Within PET-OMAD, anharmonic (SCPH), on a structure that the potential relaxed and DFT didn't, Ti5Be2B8 [Amm2, no. 38] (temperature: 300) is found to have a MLIP-based SCPH lowest static phonon frequency of the superlattice at 300 K of 146 1/cm, a SCPH static frequency of the lowest cell-doubling phonon at 300 K with an MLIP of 146 1/cm, a lattice anharmonicity σ for thermal plus zero-point displacements at 300 K by SCPH with a machine-learning force field of 0.16, a F_vib(300 K, SCPH, MLIP) of 86.8 meV per atom, a lowest temperature of dynamical stability from SCPH with an MLIP of 0.0 K and a σ^A (300 K, SCPH, MLIP, no zero-point motion) of 0.12.
Within PET-MAD, anharmonic (SCPH), on a structure that the potential relaxed and DFT didn't, TiTa4B10 [P6/mmm] (temperature: 300) is found to have a MLIP-based SCPH lowest static phonon frequency of the superlattice at 300 K of 82 1/cm, a SCPH static frequency of the lowest cell-doubling phonon at 300 K with an MLIP of 135 1/cm, a lattice anharmonicity σ for thermal plus zero-point displacements at 300 K by SCPH with a machine-learning force field of 0.18, a F_vib(300 K, SCPH, MLIP) of 70.0 meV per atom, a lowest temperature of dynamical stability from SCPH with an MLIP of 0.0 K and a σ^A (300 K, SCPH, MLIP, no zero-point motion) of 0.14.